Calculated properties

## hydroxylated (101) face of α-cristobalite (SiO₂) bearing 4.9 Q³ silanols per nm², etch step (*O)3Si(NH2) + HCl(g) → (*O)2SiCl(NH2) + *OH (HCl breaking the Si-O back bond), lateral cell size: 1.63 nm²
r2SCAN+rVV10 results
length of the new Si-Cl bond in the product: 2.08 Å
length of the new O-H bond in the product: 0.96 Å

## H-terminated Si(111) (one H per surface Si atom), etch step (*Si)SiHCl2 → *SiCl + SiHCl(g) (SiHCl leaving), lateral cell size: 1.15 nm²
r2SCAN+rVV10 results
length of the new Si-Cl bond in the product: 2.09 Å